triclinic Mg6ZnCdS8 (P-1)
functional: optB88-vdW
remark: doubtful: it includes the strain energy of another functional's geometry
mixing enthalpy with respect to C2/m Mg3ZnS4 and C2/m Mg3CdS4: 3.818 meV atom⁻¹